DFT results

clean monoclinic HfO2(-111) surface, Cl atom (in Cl5W; bonded to W, and to Hf of the surface; one of 2 alike) of reacted WCl6 (split into Cl5W (on Hf and O) and Cl (on Hf)), adsorbate coverage of 0.76 per nm² | HSE06 ΔSCF on r2SCAN+rVV10 geometries (remark: not checked against measurements; other products may be lower) | core-level Cl 2p3/2 binding-energy shift (relative to Cl bonded to W in gaseous WCl6): -1.59 eV
Al(CH3CH(CH2)CH3)3 adsorbed on Al/Ni-terminated NiAl(110) precovered with 2.4 Me-amd per nm², 1.64 nm² cell, Me-amd: N,N'-dimethylacetamidinate | r2SCAN+rVV10//rev-vdW-DF2 (remark: the same calculation in rev-vdW-DF2 missed its lab check on clean surfaces; it may split as it lands) | adsorption energy (negative if bound): -0.76 eV
La_Zr in an amorphous-ZrO2 stack between TiN(001) electrodes carrying 5.2×10¹⁴ additional O per cm², site coordinated to 1 N and 6 O, 2.7 Å from the electrode's surface plane at interface 1, 8.6×10¹³ cm⁻² | DFT (PBEsol) (remark: one site in one model) | number of Bader electrons that the electrode gains from the defect: -0.33 | Bader charge of the La atom: 2.05 e
Si3N4/Al0.25Ga0.75N stack with interfaces on the polar Al0.25Ga0.75N faces, N atom (bonded to 1 Al at 1.89 Å and 3 Ga at 1.93 to 1.98 Å; 3.9 Å from the defect's centre; 1.4 Å into the Al0.25Ga0.75N from the interface at the metal face (0001) of Al0.25Ga0.75N) at interstitial H (charge -1; 2.6 Å into the Al0.25Ga0.75N from the interface at the metal face (0001) of Al0.25Ga0.75N) in a stack | HSE06 ΔSCF (remark: atoms' shifts narrowly missed their lab check; one small model of the interface) | core-level N 1s binding-energy shift (relative to the mean line inside the Al0.25Ga0.75N without the defect): -0.51 eV